DFT results

We ran r2SCAN on a neutral O vacancy in thortveitite-type Sc2Ge2O7 (space group C2/m) (site 2c at 0 0 0.5, O-rich) and found that its defect formation enthalpy ΔH_f is 3.0 eV.